Simulation summary

When an antiparallel bilayer of MgCl2 on SnS2 in AbC BaC stacking (sites lettered from the bottom, anions in capitals, strained to a common lattice) is calculated with LDA (remark: not checked against measurements), the energy referenced to the AbC AcB stacking order is 0.88 meV per unit cell, the interlayer spacing d (between the facing atomic planes) is 2.973 angstrom, the dipole potential step (upper vacuum relative to lower vacuum) is 131.6 mV, the interlayer shear mode (SM) frequency for rigid layers is 19.3 cm^-1 and the LB mode frequency (rigid-layer approximation) is 37.9 cm^-1.